First-principles data

- ZnGeSb2 (P21/m): HSE06 with spin-orbit coupling HSE06 band gap including spin–orbit coupling 0.05 eV, E_inv (HSE06, negative for inverted bands) 0.23 eV
- In3SnGeBiAs2 (R3m): HSE06 with spin-orbit coupling HSE06 band gap including spin–orbit coupling 0.00 eV
- SrCaAu2As2 (Pnnm): HSE06 with spin-orbit coupling HSE06 band gap including spin–orbit coupling 0.00 eV, E_inv (HSE06, negative for inverted bands) -0.69 eV
- Sr2AuHgGeAs (Pmma): HSE06 with spin-orbit coupling HSE06 band gap including spin–orbit coupling 0.00 eV, E_inv (HSE06, negative for inverted bands) -0.45 eV
- Ca2PtHgAs2 (Pmmn): HSE06 with spin-orbit coupling HSE06 band gap including spin–orbit coupling 0.00 eV, E_inv (HSE06, negative for inverted bands) -0.34 eV
- Bi2SnTe4 (R-3m): HSE06 with spin-orbit coupling HSE06 band gap including spin–orbit coupling 0.00 eV, E_inv (HSE06, negative for inverted bands) -0.18 eV
- MgHfTa2N4 (Pmma): HSE06 with spin-orbit coupling HSE06 band gap including spin–orbit coupling 0.20 eV, E_inv (HSE06, negative for inverted bands) 0.20 eV
- ScPtAs (Pnma): HSE06 with spin-orbit coupling HSE06 band gap including spin–orbit coupling 0.00 eV, E_inv (HSE06, negative for inverted bands) -1.20 eV
- rhombohedral Sb2Te3 (R-3m): HSE06 with spin-orbit coupling HSE06 band gap including spin–orbit coupling 0.02 eV, E_inv (HSE06, negative for inverted bands) -0.02 eV
- Ag2HgGeTe4 (P-42c): HSE06 with spin-orbit coupling HSE06 band gap including spin–orbit coupling 0.00 eV, E_inv (HSE06, negative for inverted bands) -0.10 eV
- Na2HgSn (Cmcm): HSE06 with spin-orbit coupling HSE06 band gap including spin–orbit coupling 0.00 eV, E_inv (HSE06, negative for inverted bands) -0.45 eV
- CdSn2 (R-3m): HSE06 with spin-orbit coupling HSE06 band gap including spin–orbit coupling 0.00 eV, E_inv (HSE06, negative for inverted bands) 0.08 eV